DFT (r2SCAN) run on a Ge dangling bond (backed by three O) with added F near the interface of GeO2 on Ge(111), 5.9 Å into the amorphous GeO2 from interface 2 (remark: one site in one model; shallow levels aren't counted; a lower structure may be missing) finished: stable charge across the gap of Ge = 0.00 e
DD-PBE0 on HSE06 geometries run on diamond cubic Si [Fd-3m], interstitial Co, charge 0, spin 1/2, about D3d symmetry, nucleus: Si with 4 Si at 2.33 to 2.36 Å, 4.49 Å from the atom with the most spin, mean of 6 alike (remark: not HSE06's ground state; the isotropic part lacks core polarization) finished: isotropic ²⁹Si hyperfine coupling a = -1.18 MHz, axial ²⁹Si hyperfine coupling b (A∥ = a + 2b) = -0.35 MHz
G0W0@ωB97X-D3(BJ)//ωB97X-D3(BJ) run on gaseous HfCpMe2, name: (cyclopentadienyl)dimethylhafnium (remark: not checked against measurements) finished: binding energy of occupied level 1 (counted from the highest, with levels of like energy grouped) = 6.1 eV, binding energy of occupied level 2 (counted from the highest, with levels of like energy grouped) = 8.8 eV, binding energy of occupied level 3 (counted from the highest, with levels of like energy grouped) = 9.4 eV, binding energy of occupied level 4 (counted from the highest, with levels of like energy grouped) = 9.7 eV, binding energy of occupied level 5 (counted from the highest, with levels of like energy grouped) = 13.1 eV, binding energy of occupied level 6 (counted from the highest, with levels of like energy grouped) = 13.4 eV
dielectric-dependent range-separated hybrid r2SCAN run on free-standing 2H-MoTe2 monolayer with Pb at the Te site finished: most stable charge with Fermi level in mid gap = 0.00 e, highest stable charge = 1 e, lowest stable charge = -1 e
rev-vdW-DF2 run on Co(CO)4 adsorbed on the mixed aluminum/cobalt-terminated (110) face of CoAl already covered with 4.4 CH3 species per square nanometer, in-plane cell area 0.91 nm² (remark: this method missed its lab check on clean surfaces; the layer rearranges into a higher form than its reference, and a lower one may exist; a pose with a barely broken bond is lower; an adsorbed state may be short-lived; it may split as it lands) finished: adsorption energy (negative if bound) = -3.28 eV, change in adsorption energy from the clean surface (positive if weaker) = 0.62 eV
DFT (PBEsol) run on antipolar o-ZrO2 (Pbca) with 6.25% La cation substitution compensated by 1.56% vacancies on the O sublattice, coherent with the (001) plane of the polar phase at -2% biaxial strain, in its own most stable orientation, one SQS supercell (Zr30La2O63) (remark: not checked against measurements) finished: shortest edge of the pseudocubic cell = 4.975 Å, middle edge of the pseudocubic cell = 5.179 Å, longest edge of the pseudocubic cell = 5.286 Å
hybrid DFT (HSE06) run on monoclinic HfO2 [P21/c], F on O's site next to Lu on Hf's site, charge +1, spin 1/2, on the O site with 3 Hf at a mean 2.08 Å, about C1 symmetry, nucleus: Hf with 7 O at 2.04 to 2.24 Å, 2.15 Å from the atom with the most spin (remark: the isotropic part lacks core polarization) finished: principal ¹⁷⁷Hf hyperfine value (smallest in size) = -15.8 MHz, principal ¹⁷⁷Hf hyperfine value (middle in size) = -16.6 MHz, principal ¹⁷⁷Hf hyperfine value (largest in size) = -18.4 MHz
DFT (r2SCAN) run on amorphous InGaO_x (In/Ga = 1/1), O atom (bonded to 2 In and 1 Ga; 3.96 Å from the defect) at an O vacancy (charge 0; the missing O was bonded to 3 Ga; nearest metals Ga at 1.4 Å, Ga at 1.9 Å, Ga at 2.3 Å, In at 3.4 Å and Ga at 3.7 Å) (remark: such values missed their lab check; a learned potential made the glass) finished: quadrupole coupling C_Q of ¹⁷O = 6.27 MHz, field-gradient asymmetry η = 0.21